Calculated properties

MS2 gives dinickel orthosilicate spinel (remark: in its own antiferromagnetic order) a net magnetization of 0.00 μ_B/atom.
PBE0 gives Ni2NbAl (space group Fm-3m) a net magnetization of 0.00 μ_B/atom.
r²SCAN gives 1T-vanadium(IV) selenide a net magnetization of 0.36 μ_B/atom.
revPBE+D3 gives CsOs2O6 (space group Fd-3m) a net magnetization of 0.00 μ_B/atom.
LDA gives Sc₅Sn₃ (space group P6₃/mcm) a net magnetization of 0.00 μ_B/atom.
HSEsol predicts that epsilon-iron monosilicide (remark: in its own antiferromagnetic order) has a net magnetization of 0.00 μ_B/atom. Experimentally, FeSi (phase not stated) has a saturation moment per atom of 0.1 μB (5 K, disordered alloy, per Fe atom, magnetisation measurements).
r²SCAN gives BaNiF₄ (barium nickel tetrafluoride) (space group Cmc2₁) (remark: in its own antiferromagnetic order) a net magnetization of 0.00 μ_B/atom.
GGA-PBEsol predicts that bcc molybdenum has a net magnetization of 0.00 μ_B/atom.
vdW-DF-cx gives GdNi (space group Cmcm) (remark: in its own antiferromagnetic order) a net magnetization of 0.00 μ_B/atom. When it is measured, the saturation moment per atom is 3.7 μB (bulk magnetization).
revPBE predicts that Gd₅Si₃ (space group P6₃/mcm) has a net magnetization of 4.71 μ_B/atom.
optB88-vdW predicts that orthorhombic iron ditelluride has a net magnetization of 0.00 μ_B/atom.
vdW-DF2 predicts that alpha-iron sesquioxide (remark: in its own antiferromagnetic order) has a net magnetization of 0.00 μ_B/atom. As measured, Fe2O3 (R-3c) has a saturation moment per atom of 0.002 μB (α (hematite), in a saturating field, along perpendicular to [111], weak ferromagnetic moment of canted antiferromagnet).
GGA-PBEsol predicts that monoclinic copper difluoride (space group P2₁/c) (remark: in its own antiferromagnetic order) has a net magnetization of 0.00 μ_B/atom.
BLYP gives B₂₀Eu₉MgO₄₁S₂ (space group P6₃/m) a net magnetization of 0.78 μ_B/atom.
r2SCAN0 gives Ca2Fe2O5 (space group Pnma) (remark: in its own antiferromagnetic order) a net magnetization of 0.00 μ_B/atom.
revPBE predicts that GaHfPd₂ (space group Fm-3m) has a net magnetization of 0.00 μ_B/atom.
revTPSS gives pyrophanite (MnTiO3) (space group R-3) (remark: in its own antiferromagnetic order) a net magnetization of 0.00 μ_B/atom.
vdW-DF-cx gives siderite (FeCO3) (space group R-3c) (remark: in its own antiferromagnetic order) a net magnetization of 0.00 μ_B/atom.
optB86b-vdW predicts that MnPd (space group Pm-3m) (remark: in its own antiferromagnetic order) has a net magnetization of 0.00 μ_B/atom.
PBE0 gives L12 FePd₃ (space group Pm-3m) a net magnetization of 1.16 μ_B/atom. Experiment gives it a saturation moment per atom of 1 μB (Cu3Au type, approximate value).
BLYP gives RbFeMo₂O₈ (rubidium iron molybdate) (space group P-3m1) (remark: in its own antiferromagnetic order) a net magnetization of 0.00 μ_B/atom.
vdW-DF2 predicts that Ca₃Fe₂O₁₂Si₃ garnet (remark: in its own antiferromagnetic order) has a net magnetization of 0.00 μ_B/atom.
vdW-DF2 predicts that rock-salt EuTe (space group Fm-3m) has a net magnetization of 3.50 μ_B/atom.
r2SCAN-L gives Fe3Al2Si4 (space group Cmcm) a net magnetization of 0.00 μ_B/atom.